According to r²SCAN+rVV10, caesium oxide (Cs2O) [#164] has a net spin moment of 0.0 μB per atom.
At the DFT (r2SCAN) level, LaRu2Ga2C [#123] shows a net spin moment of 0.0 μB per atom.
According to DFT (r2SCAN), NbNiP2 [#62] has a net spin moment of 0.0 μB per atom.
According to DFT (r2SCAN), Ca3Ag4Pb2 [#187] has a net spin moment of 0.0 μB per atom.
According to r²SCAN+rVV10, KTlC4 [#164] has a net spin moment of 0.0 μB per atom.
According to DFT (r2SCAN), α-zinc orthovanadate has a net spin moment of 0.0 μB per atom.
At the DFT (r2SCAN) level, TiBeP2 [#156] shows a net spin moment of 0.0 μB per atom.
At the DFT (r2SCAN) level, FeNiBeSi [#216] shows a net spin moment of 0.0 μB per atom.